{"formula": "amorphous SiO2 with 4.1 OH per nm²", "case": "reaction MoF6 → MoF5* + F* at a full inhibitor layer of butylphosphonic acid (bound by BuPO3H2 + OH* → PC4H10O3* + H2O; 3.4 per nm²), 1.45 nm² cell, gas at 10 Pa", "xc": "transition-state theory on HSE06-D3(BJ)//r2SCAN+rVV10", "remark": "not checked against measurements; an unconfirmed saddle; one patch of a glass that a learned potential made; the product can fall back, so it assumes a further step that takes 1 s; the slab has a lower form; with estimated vibrations", "log10 of the net turnover frequency in s⁻¹ at 250 °C, neglecting competing reactions": -16.4, "log10 of the net turnover frequency in s⁻¹ at 400 °C, neglecting competing reactions": -15.5, "log10 of the net turnover frequency in s⁻¹ at 550 °C, neglecting competing reactions": -14.9}